Computed values

MgCd6ZnSe8 in I-4m2 / HSE06 hybrid DFT (remark: doubtful) / theoretical widest gap near the Fermi level 1.762 eV / theoretical gap between filled and empty levels 1.762 eV
kesterite Cu2ZnGeTe4, Ag_{Cu} center (site 2 of 2), 1/10 substitution / HISS (remark: doubtful) / theoretical widest gap near the Fermi level 1.217 eV / theoretical gap between filled and empty levels 1.217 eV
Ti2Pt2InBi in Fdd2, Ag_{Pt} center, 1/8 substitution / r2SCAN0 (remark: doubtful) / theoretical widest gap near the Fermi level 1.398 eV / theoretical gap between filled and empty levels 1.398 eV / net spin moment of the cell 1 μB / largest spin moment on one atom 0.997 μB
iron trigallide in P42/mnm, Ta_{Ga} center (2-fold site), 1/24 substitution / HSE06 hybrid DFT / theoretical widest gap near the Fermi level 0.349 eV / theoretical gap between filled and empty levels 0.349 eV